{"formula": "half-Heusler TiPtSn", "sg": "F-43m, no. 216", "case": "point defect H_i", "xc": "r2SCAN, against HSE06's band edges", "donor level below the CBM [eV]": 0.42, "acceptor level above the VBM [eV]": 0.89, "depth of the deepest CTL from the closest band edge [eV]": 0.42}
{"formula": "Sr4LaAsSe4", "sg": "I4/mmm", "xc": "HSE06", "calculated minimum vertical gap between the valence and conduction bands [eV]": 0.76, "calculated Eg^SOC [eV]": 0.62}
{"formula": "layered LiFeO2", "sg": "R-3m, no. 166", "xc": "r2SCAN+U", "crystallographic density Dx [g cm⁻³]": 4.30, "energy above the convex hull of competing phases [meV atom⁻¹]": 27, "experiment": "LiFeO2 (cubic, Fm-3m): density = 4.368 g/cm³ (single crystal)"}
{"formula": "LiAl5Sb4Te2", "sg": "C2, no. 5", "xc": "r2SCAN+rVV10", "G-modulus [GPa]": 25, "Young's modulus of elasticity [GPa]": 63}